Computed values

crystal; space group; system; functional; remark; result
Nb3V7O20(110) surface; Cm; -; r2SCAN; -; E_surf 0.87 J/m2
Cu3O4; C2/m; -; r2SCAN+U+rVV10; the magnetic order is undecided; net magnetic moment μ 0.14 Bohr magnetons per atom
LiAg3Ti2O6; C2/m; -; r2SCAN; -; net magnetic moment μ 0.00 Bohr magnetons per atom
BeSiP2; I-42d; neutral Be vacancy, Be-rich; r2SCAN; -; E_form 3.86 eV
Ta9In3N4; P63/mcm; (0001) surface; r2SCAN; on (0001), next to In; "dissociative adsorption barrier of gas-phase H2 (r2SCAN) 1.04 eV; r2SCAN TS energy for H2 dissociation relative to the gas-phase molecule and clean surface 1.04 eV; r²SCAN co-adsorption energy of adjacent H2 fragments 0.43 eV"
Ag3AlSb2S6; R-3; -; HSE06; -; calculated smallest direct gap 2.25 eV
ZnAl2P2S; Pca2_1; -; a search for surface states (r2SCAN); -; "calculated energy range of the band gap covered by surface states 0.02 eV; calculated band gap narrowing due to occupied surface states 0.00 eV; calculated extent of unoccupied surface states into the band gap 0.02 eV"
Sr5CuIr4O18; P1; -; r2SCAN; -; V/N 14.2 Å3/atom